Simulation summary

Q: What does r2SCAN+rVV10//rev-vdW-DF2 give for the reaction SiN(CH3)2* + H* → HN(CH3)2* + Si* on Si-terminated hexagonal MoSi2(10-11) (remark: not checked against measurements)?
A: The reaction energy with each species adsorbed separately is 0.31 eV.

Q: What does RPBE//rev-vdW-DF2 give for Ru(C2H5)(a) → Ru(CH3CH)(a) + H(a) on the Ru(0001) facet (remark: this method puts whole depositions too far uphill)?
A: The reaction energy with each species adsorbed separately is 0.15 eV.